DFT results

GGA-PBE gives the (100) surface of matlockite-type BaFCl (P4/nmm) (8.9 Å film) a computed smallest direct gap of 5.104 eV.
PBE+D3(BJ) predicts that Nb on the Mo site (next to 6 S) in ordered MoS₁.₅Te₀.₅ (P3m1, trigonal) (sublattice concentration 1/8) has a substitution energy of -0.97 eV.